DFT results

compound, space group, case, method, result
ordered Si1.5Ge0.5C, "P3m1, #156", -, LAK, electronic DOS in a window of about ±0.4 eV centered on the Fermi energy 0.203 states/eV per atom
VO2, "I4/mmm, #139", FM, PBEsol, electronic DOS in a window of about ±0.4 eV centered on the Fermi energy 0.480 states/eV per atom; spin polarisation near the Fermi level 52.44 %; maximum local spin moment 0.709 μ_B